Computed values

* CuCd2InSe4 (Cm), -1% biaxial strain in the (010) plane: r2SCAN meta-GGA distance from cadmium to the furthest atom in its first coordination sphere 2.675 angstrom, ε_⊥ (normal to the (010) plane) 1.010 %
* Cu2CdSiSSe3 (No. 8), [100] axis strained uniaxially by -1.6%: HSE06 hybrid DFT distance from cadmium to the furthest atom in its first coordination sphere 2.651 angstrom, average Poisson strain 0.513 %
* Mg2ZnCdTe4 (Pm), +1.2% biaxial strain in the (001) plane: r2SCAN meta-GGA distance from cadmium to the furthest atom in its first coordination sphere 2.861 angstrom, ε_⊥ (normal to the (001) plane) -1.106 %
* Cd2Si2PSbAs2 (No. 5), [010] axis strained uniaxially by +2%: HSE06 hybrid DFT distance from cadmium to the furthest atom in its first coordination sphere 2.810 angstrom, average Poisson strain -0.669 %
* CdZnSeTe (Pmm2), +2% biaxial strain in the (001) plane: r2SCAN meta-GGA distance from cadmium to the furthest atom in its first coordination sphere 2.809 angstrom, ε_⊥ (normal to the (001) plane) -2.570 %
* MgBeCd4Se2Te4 (No. 5), [010] axis strained uniaxially by +1%: r2SCAN meta-GGA distance from cadmium to the furthest atom in its first coordination sphere 2.827 angstrom, average Poisson strain -0.381 %
* Cd5Se3Te2 (No. 44), +1.6% biaxial strain parallel to (010): HSE06 hybrid DFT distance from cadmium to the furthest atom in its first coordination sphere 2.849 angstrom, ε_⊥ (normal to the (010) plane) -1.394 %
* CsAuCdSe2 (No. 67), +0.75% biaxial strain parallel to (001): r2SCAN meta-GGA distance from cadmium to the furthest atom in its first coordination sphere 2.708 angstrom, ε_⊥ (normal to the (001) plane) -0.777 %
* PbCdSn2Se4 (No. 10), +0.8% biaxial strain parallel to (001): r2SCAN meta-GGA distance from cadmium to the furthest atom in its first coordination sphere 2.935 angstrom, ε_⊥ (normal to the (001) plane) -0.858 %
* MgCd5S6 (No. 8), -1.2% biaxial strain parallel to (010): r2SCAN meta-GGA distance from cadmium to the furthest atom in its first coordination sphere 2.545 angstrom, ε_⊥ (normal to the (010) plane) 1.238 %
* Cd3Zn2Se3STe (No. 8), [010] axis strained uniaxially by +1%: HSE06 hybrid DFT distance from cadmium to the furthest atom in its first coordination sphere 2.810 angstrom, average Poisson strain -0.311 %
* ZnCdSn2P3As (No. 1), -1% biaxial strain parallel to (001): HSE06 hybrid DFT distance from cadmium to the furthest atom in its first coordination sphere 2.628 angstrom, ε_⊥ (normal to the (001) plane) 1.020 %
* CdHg3ZnSe5 (No. 44), P = 8 GPa: r2SCAN meta-GGA distance from cadmium to the furthest atom in its first coordination sphere 2.548 angstrom, relative change in volume ΔV/V_0 -10.86 %
* MgCd2Se3 (No. 36), +1% biaxial strain parallel to (001): HSE06 hybrid DFT distance from cadmium to the furthest atom in its first coordination sphere 2.672 angstrom, ε_⊥ (normal to the (001) plane) -0.858 %
* Mg2CdZnO4 (No. 8), -0.5% biaxial strain parallel to (001): r2SCAN meta-GGA distance from cadmium to the furthest atom in its first coordination sphere 2.177 angstrom, ε_⊥ (normal to the (001) plane) 0.540 %
* MgHgZnCdTe4 (No. 8), -3% biaxial strain parallel to (010): HSE06 hybrid DFT distance from cadmium to the furthest atom in its first coordination sphere 2.804 angstrom, ε_⊥ (normal to the (010) plane) 3.094 %
* MgZnCd2Te4 (No. 8), +3% biaxial strain parallel to (010): r2SCAN meta-GGA distance from cadmium to the furthest atom in its first coordination sphere 2.913 angstrom, ε_⊥ (normal to the (010) plane) -2.308 %